{"compound": "cubic Pt3CuAl8", "space_group": "Pm-3m", "method": "r²SCAN", "magnetic moment [μB/atom]": 0.0}
{"compound": "monoclinic K2H(NH2)", "space_group": "Cm", "method": "HSE06+D3", "calculated least direct gap [eV]": 4.20, "density [g/cm³]": 1.70, "energy above competing phases [meV/atom]": 22}
{"compound": "LuY(BO3)2", "space_group": "P2/c", "method": "r²SCAN", "formation energy [eV/atom]": -3.3}
{"compound": "rhombohedral MgNb2H4", "space_group": "R-3m", "method": "r²SCAN", "density [g/cm³]": 5.24, "cohesive energy [eV/atom]": 3.57, "states at Fermi level [per eV per atom]": 0.22}